DFT results

According to HSEsol+SOC, delafossite PdCoO2 (R-3m) (-0.8% biaxial strain in the (10-10) plane) has a density of states within about 0.2 eV of the Fermi level of 0.072 states/eV per atom, an energy relative to the unstrained cell of 2.388 meV/atom and a mean in-plane stress, positive in tension of -4.932 GPa.
According to DFT-LDA, LaCuAl₆ (P4/mmm, tetragonal) has a density of states within about 0.2 eV of the Fermi level of 0.301 states/eV per atom.
At the DFT-LDA level, SrPd₂Al₃ (P6/mmm, hexagonal) shows a density of states within about 0.2 eV of the Fermi level of 0.608 states/eV per atom.
At the HSE06 hybrid DFT level, TiCuB (P-3m1) shows a density of states within about 0.2 eV of the Fermi level of 0.311 states/eV per atom.
At the HSEsol level, TiSTe (P6₃mc, hexagonal) shows a density of states within about 0.2 eV of the Fermi level of 0.322 states/eV per atom.
At the PBEsol+SOC level, Hf₂Pd₃Ag (P4mm, tetragonal) (+1% uniaxial strain along [001], other dimensions held) shows a density of states within about 0.2 eV of the Fermi level of 0.379 states/eV per atom.
At the r2SCAN meta-GGA level, CdBiP (I2₁2₁2₁, orthorhombic) shows a density of states within about 0.2 eV of the Fermi level of 0.021 states/eV per atom.
At the DFT (PBEsol) level, IrCu₃Ag₂ (P-3m1, trigonal) shows a density of states within about 0.2 eV of the Fermi level of 0.536 states/eV per atom, a shear modulus (Hill average) of 63.30 GPa, a Young's modulus (Hill average) of 169.4 GPa, an elastic constant C11 of 297.2 GPa, an elastic constant C12 of 135.1 GPa and an elastic constant C13 of 109.6 GPa.
According to BEEF-vdW, ordered Al₀.₅In₀.₅Sc (P4/mmm, tetragonal) has a density of states within about 0.2 eV of the Fermi level of 0.907 states/eV per atom and a mean Fermi velocity of 2.880 10⁵ m/s.
At the HISS level, LaYCu2 (Amm2) shows a density of states within about 0.2 eV of the Fermi level of 0.691 states/eV per atom and a mean Fermi velocity of 3.411 10⁵ m/s.
According to HSE06 hybrid DFT, ordered CaGa₁.₅Al₀.₅ (Cm, monoclinic) has a density of states within about 0.2 eV of the Fermi level of 0.273 states/eV per atom.
At the HSE06 hybrid DFT level, ZrTa₅Pt₂ (P-4m2, tetragonal) shows a density of states within about 0.2 eV of the Fermi level of 0.517 states/eV per atom.
According to r2SCAN meta-GGA, TaRu₅ (P4/mmm, tetragonal) (on the lattice of TaCu5) has a density of states within about 0.2 eV of the Fermi level of 1.010 states/eV per atom, a Drude plasma energy (mean over directions) of 7.496 eV, a Drude plasma energy (in the basal plane) of 8.264 eV, a Drude plasma energy (along c) of 5.655 eV, a resistivity times mean free path, ρλ (mean over directions) of 5.123 10⁻¹⁶ Ω m² and a resistivity times mean free path, ρλ (in the basal plane) of 4.142 10⁻¹⁶ Ω m².
According to HSE06 hybrid DFT, TiNbO₄ (I-4m2, tetragonal) has a density of states within about 0.2 eV of the Fermi level of 0.138 states/eV per atom, a spin polarisation near the Fermi level of 63.52 % and a largest spin moment on one atom of 0.622 μB.
At the WC level, BaCaPtGa (R3m, rhombohedral) shows a density of states within about 0.2 eV of the Fermi level of 0.916 states/eV per atom.
According to DFT-LDA, NbTiMn₄ (F-43m, cubic) has a density of states within about 0.2 eV of the Fermi level of 1.732 states/eV per atom and a largest spin moment on one atom of 0.000 μB.
According to MS2, CaAuCu₄ (F-43m, cubic) has a density of states within about 0.2 eV of the Fermi level of 0.467 states/eV per atom.
According to TPSS, ordered Ta₀.₅Nb₁.₅Se (P4mm, tetragonal) has a density of states within about 0.2 eV of the Fermi level of 0.617 states/eV per atom.
At the DFT-LDA level, LaIn₂NC₂ (P-3m1, trigonal) shows a density of states within about 0.2 eV of the Fermi level of 0.799 states/eV per atom.
According to DFT (PBEsol), Ta₃W₂V (P4/mmm, tetragonal) has a density of states within about 0.2 eV of the Fermi level of 1.038 states/eV per atom, a shear modulus (Hill average) of 70.57 GPa, a Young's modulus (Hill average) of 192.6 GPa, an elastic constant C11 of 357.4 GPa, an elastic constant C12 of 181.8 GPa and an elastic constant C13 of 178.8 GPa.
According to SCAN+rVV10, PbSiCSn (P3m1, trigonal) has a density of states within about 0.2 eV of the Fermi level of 0.297 states/eV per atom and a mean Fermi velocity of 8.136 10⁵ m/s.
At the HSE06 hybrid DFT level, CaLaIr₂ (Fm-3m, cubic) shows a density of states within about 0.2 eV of the Fermi level of 0.402 states/eV per atom and a mean Fermi velocity of 8.503 10⁵ m/s.
According to DFT (PBEsol), La₂RuCuZn₄ (Amm2, orthorhombic) has a density of states within about 0.2 eV of the Fermi level of 0.548 states/eV per atom, a shear modulus (Hill average) of 25.41 GPa, a Young's modulus (Hill average) of 68.79 GPa, a Poisson's ratio (Hill average) of 0.354, a longitudinal speed of sound in a polycrystal of 3.787 km/s and a transverse speed of sound in a polycrystal of 1.801 km/s.
At the HSE06 hybrid DFT level, WRu₅ (P-62m, hexagonal) shows a density of states within about 0.2 eV of the Fermi level of 0.603 states/eV per atom.